| crystal | symmetry | case | functional | remark | result |
|---|---|---|---|---|---|
| wolframite-type InVO4 | P2/c | As substituting for O (2-fold site), 1 in 16 | PBEsol | - | calculated gap between filled and empty levels 0.128 eV |
| Bi2Si2O7 | C2/m | - | r2SCAN+D3(BJ)-ATM | - | energy of formation -2.27 eV per atom |
| BeSnPAs | I2_12_12_1, orthorhombic | Pb_Sn, substitution level 1/10 | vdW-DF3-opt2 | - | calculated widest gap near the Fermi level 0.466 eV; calculated gap between filled and empty levels 0.466 eV |
| Nb2VW | Fm-3m | (110) surface, 6.7 Å film | HSE12s+SOC | - | calculated band gap 0.00 eV |
| LuScO3 | P63/mmc | Y substituting for Sc, 1 in 6 | vdW-DF-C09 | - | calculated widest gap near the Fermi level 2.967 eV; calculated gap between filled and empty levels 2.967 eV |
| GaAl2P3 | Pm, monoclinic | Se_P (site 4 of 6), substitution level 1/12 | HSE06 | doubtful: it includes the strain energy of another functional's geometry | substitution energy 0.82 eV |
| Cd3PbTa4O14 | R-3m, rhombohedral | - | HSE06 | - | energy of formation -2.37 eV per atom |
| ordered HfTaSeTe2.5S0.5 | Cm, monoclinic | - | r2SCAN | doubtful: the cells may differ in a second way, such as a distortion that only some of them made, so their differences needn't come from the stated change | density of states within about 0.4 eV of the Fermi level 0.323 states/eV per atom |
| RhCu | I4_1/amd, tetragonal | - | SevenNet-l3i5 (machine-learned potential) | - | energy of formation 0.08 eV per atom |
| Ag7Cu (100) | Cmmm, orthorhombic | d_slab = 15.5 Å | LDA | doubtful: it includes the strain energy of another functional's geometry | surface energy 1.34 J/m² |
| Fe6Co2N (101) | I4/mmm, tetragonal | d_slab = 12.3 Å | r2SCAN | - | surface energy 2.43 J/m² |
| HfSn2GeO8 | Immm | - | r2SCAN | - | median energy of the optical transitions 9.765 eV |
| ordered Hf0.5Ti0.5As0.5P0.5 (11-20) | P-3m1, trigonal | d_slab = 5.4 Å | rev-vdW-DF2 | - | density of states within about 0.2 eV of the Fermi level 0.490 states/eV per atom |
| Y3Cu2 (100) | Cmmm, orthorhombic | d_slab = 8.9 Å | optB88-vdW | doubtful: it includes the strain energy of another functional's geometry | surface energy 1.38 J/m² |
| Fe6Ga2Al | C2/m | (100) surface, 3.9 Å film | PBEsol+DMFT | doubtful: the cells may differ in a second way, such as a distortion that only some of them made, so their differences needn't come from the stated change | largest lasting moment of a d shell in the paramagnet 2.774 μB; largest instantaneous moment of a d shell 2.908 μB |
| GaAl4P4As | Imm2 | - | mTASK | - | calculated band gap 2.45 eV |